DFT results

With an optimally tuned hybrid (PBE-based), we obtain for ZnHfN2 (P3m1) an optimally tuned αSR of 19.2 % and a spread of the Wannier function used for tuning of 1.79 Å².

Calculations on Ag2MoO4 (Fd-3m) with an optimally tuned hybrid (PBE-based) yield an optimally tuned αSR of 40.2 % and a spread of the Wannier function used for tuning of 0.76 Å².